| crystal | symmetry | functional | net spin moment [μB per atom] |
|---|---|---|---|
| GeS2 | Pa-3 | r²SCAN+rVV10 | 0.0 |